Calculated properties

* rhombohedral barium hexafluoropalladate(IV) (BaPdF6) (R-3): HSE calculated direct band gap 4.54 eV, calculated band-gap energy (incl. SOC) 4.44 eV
* Li2SrPuBr8 (P-1): r2SCAN+U calculated direct band gap 1.16 eV, calculated band-gap energy (incl. SOC) 1.15 eV
* monoclinic GaAlCrF6 (C2): HSE calculated direct band gap 4.33 eV
* tetragonal Fr2HgPdCl6 (I4/mmm): HSE calculated direct band gap 2.53 eV, calculated band-gap energy (incl. SOC) 2.30 eV, calculated direct band gap with SOC 2.52 eV
* monoclinic YPuNBr3 (C2/m): HSE calculated direct band gap 2.38 eV
* trigonal KYVBr6 (P-31c): HSE calculated direct band gap 4.10 eV
* triclinic C15H9Cl2NO3 (P-1): r2SCAN+rVV10 calculated direct band gap 2.16 eV
* tetragonal potassium tetraperoxovanadate(V) (K3V(O2)4) (I-42m): HSE calculated direct band gap 3.24 eV, calculated band-gap energy (incl. SOC) 3.06 eV
* monoclinic Tl2(SeH)Cl (P21/m): HSE calculated direct band gap 2.14 eV, calculated band-gap energy (incl. SOC) 1.77 eV, calculated direct band gap with SOC 1.93 eV
* tetragonal DyAg5F8 (I-4): HSE (remark: 4f levels left out) calculated direct band gap 2.71 eV
* trigonal Rb3BiPa2O9 (P-3m1): HSE calculated direct band gap 3.34 eV, calculated band-gap energy (incl. SOC) 2.74 eV, calculated direct band gap with SOC 3.08 eV
* orthorhombic Na2Hg(HF2)F4 (Pnnm): HSE calculated direct band gap 3.31 eV, calculated band-gap energy (incl. SOC) 2.24 eV
* NaWO2(PO4) (P21/c): HSE calculated direct band gap 5.16 eV, calculated band-gap energy (incl. SOC) 5.08 eV, calculated direct band gap with SOC 5.11 eV
* tetragonal Cs2RbCr2Cl7 (I4/mmm): HSE calculated direct band gap 1.12 eV
* trigonal Ba2MgH6 (P-3m1): GW (G0W0@r2SCAN) calculated direct band gap 5.04 eV, quasiparticle residue at the top of the valence band 0.78, QP renormalization factor Z_CBM 0.82, calculated band-gap energy (incl. SOC) 4.91 eV, calculated direct band gap with SOC 5.01 eV
* rhombohedral Ba2La2NiW2O12 (R-3m): HSE calculated direct band gap 4.10 eV, calculated band-gap energy (incl. SOC) 4.04 eV